First-principles data

| Compound | Space group | Case | Method | Remark | vL (polycrystal) [km/s] | S-wave velocity of the polycrystalline material [km/s] | θD from elastic constants [K] | experiment |
|---|---|---|---|---|---|---|---|---|
| Hf4Ta4MnFe7 | #215 | - | SevenNet-l3i5 (machine-learned potential) | - | 4.223 | 1.508 | 207.7 | - |
| Ca3ZnO | #221 | - | PET-OMat-S (machine-learned potential) | - | 5.075 | 2.782 | 325.9 | - |
| Y3TiN | Pm-3m | - | SevenNet-l3i5 (machine-learned potential) | - | 5.071 | 2.539 | 299.8 | - |
| Ir7Zn | Fm-3m | - | DFT (PBEsol) | - | 5.305 | 2.943 | 405.3 | - |
| TiMnCo4 | #216 | - | DFT (PBEsol) | - | 6.207 | 3.369 | 494.1 | - |
| B2 FeRh | #221 | - | PET-OMat-S (machine-learned potential) | - | 5.118 | 2.258 | 318.4 | - |
| Mn2SbBi | #166 | - | DFT (PBEsol) | - | 3.382 | 1.744 | 209.2 | - |
| CdFeIr2 | #225 | - | PET-OMat-S (machine-learned potential) | - | 4.260 | 1.925 | 260.2 | - |
| USn3 | Pm-3m | - | MACE-MPA-0 (machine-learned potential) | not the ground state | 3.465 | 1.623 | 185.6 | Debye temperature = 196 K (Cu3Au type, calorimetric, specific heat) |
| MnFeZn4 | #71 | - | DFT (PBEsol) | - | 5.197 | 2.918 | 412.0 | - |
| NaCrF6 | #225 | - | PET-OMat-S (machine-learned potential) | - | 3.973 | 2.087 | 267.7 | - |
| NiAl2 | #225 | using the PdAl2 cell parameters | PET-OMat-S (machine-learned potential) | - | 5.600 | 3.296 | 419.0 | - |
| Cs2TeBr6 | #225 | using the Cs2TeI6 cell parameters | CHGNet 0.3.0 (machine-learned potential) | - | 1.592 | 0.668 | 61.86 | - |
| MgMo5S8 | #216 | using the MgMo5Se8 cell parameters | MACE-MPA-0 (machine-learned potential) | - | 3.504 | 1.877 | 223.8 | - |
| KNiCl3 | #221 | - | SevenNet-l3i5 (machine-learned potential) | not the ground state | 4.842 | 2.799 | 323.2 | - |
| Ir7In | #225 | - | PET-MAD-S 1.6 (machine-learned potential) | - | 4.816 | 2.754 | 371.9 | - |
| Hf4BO3 | #221 | using the Hf4BN3 cell parameters | SevenNet-0 (machine-learned potential) | - | 5.260 | 2.328 | 339.5 | - |
| ScCoCuSn | #216 | - | PET-OMat-S (machine-learned potential) | - | 4.784 | 2.369 | 316.1 | - |
| gamma-Ni | - | - | PET-OMat-S (machine-learned potential) | - | 6.045 | 3.207 | 483.2 | longitudinal speed of sound = 5777 m/s (fcc, polycrystal), transverse speed of sound = 2.96 km/s (polycrystal, 293 K), Debye temperature = 375 K (fcc, mean value) |
| BaLu2O4 | #227 | - | MACE-MPA-0 (machine-learned potential) | - | 4.383 | 2.061 | 269.6 | - |
| FeIn12 | #204 | - | SevenNet-l3i5 (machine-learned potential) | - | 2.329 | 0.395 | 46.01 | - |
| antiperovskite Fe3CuN | - | - | PET-OMat-S (machine-learned potential) | - | 4.568 | 2.411 | 362.3 | - |
| SrTiIrGa | #216 | - | PET-OMAD-S (machine-learned potential) | - | 3.755 | 1.280 | 166.8 | - |
| Zn2Si | #225 | - | PET-OMAD-S (machine-learned potential) | - | 4.275 | 1.312 | 175.1 | - |